Computed values

RhIrTi4 (P4/mmm), neutral Ti monovacancy (next to 1 Ir, 4 Rh and 9 Ti), 24-atom cell
functional: DFT (LDA)
density of states within about 0.4 eV of the Fermi energy: 0.876 states/eV per atom

CrV3Se8 (R-3m), Sb replacing Se (next to 1 Cr and 2 V), 1 in 16
functional: rVV10
remark: doubtful
density of states within about 0.4 eV of the Fermi energy: 0.690 states/eV per atom
spin polarization P close to the Fermi level: -7.59 %
total spin magnetic moment of the cell: 2.984 Bohr magnetons
max. atomic spin moment m_s: 2.288 Bohr magnetons

Ta2NiSe6, P replacing Se (site 2 of 3) in a sheet, 1 in 18
functional: r2SCAN+SOC
density of states within about 0.4 eV of the Fermi energy: 0.229 states/eV per atom

GaBPSb (Cm), neutral Sb vacancy (site 2 of 3), 24-atom cell, from the pure elements
functional: MACE-MPA-0 (machine-learned potential)
E_form: 1.01 eV

HfCuZn (P-6m2), (11-20) surface, 12.8 Å film
functional: hybrid DFT (HSE06)
computed bandgap energy: 0.00 eV

Y3Sb2S (P-3m1), Pb replacing Sb, 1 in 8
functional: hybrid DFT (HSE06)
density of states within about 0.4 eV of the Fermi energy: 0.234 states/eV per atom

δ3-molybdenum mononitride, Fe replacing Mo (site 1 of 2), 1 in 16
functional: DFT (r2SCAN)
cell parameter a: 5.741 Å
c: 5.608 Å
average bond length at the dopant site (6 nearest neighbors): 2.171 Å
volume change per atom: -0.412 %

ordered In0.2Al0.8P (I-4m2), neutral P monovacancy (site 2 of 3), 50-atom cell
functional: PBE0
computed HOMO-LUMO gap: 1.342 eV
total spin magnetic moment of the cell: 1 Bohr magnetons
max. atomic spin moment m_s: 0.060 Bohr magnetons

Cu4Au (I4/mmm)
functional: EAM (force field)
remark: doubtful: it relaxed to a cell whose proportions differ from the given one's by over 8%
Hill-averaged shear modulus G_H: 53.06 GPa
Young's modulus E in the Hill approximation: 144.4 GPa
single-crystal elastic constant C11: 249.7 GPa
single-crystal elastic constant C12: 112.7 GPa
single-crystal elastic constant C13: 158.3 GPa
single-crystal elastic constant C33: 200.5 GPa

Pd5MnMg4(1 1 0) surface (P4/mmm), 4.3 Å film
functional: hybrid DFT (HSE06)
remark: not the ground state
computed bandgap energy: 0.00 eV

chromium monogermanide (CrGe) (P6/mmm), (10-10) slab, 10.0 Å film
functional: DFT (r2SCAN)
surface energy σ: 1.88 J/m²

CrZr2N3(0 0 1) surface (Immm), 9.3 Å film
functional: DFT (PBEsol)
density of states within about 0.2 eV of the Fermi energy: 0.351 states/eV per atom
spin polarization P close to the Fermi level: 6.09 %
max. atomic spin moment m_s: 2.283 Bohr magnetons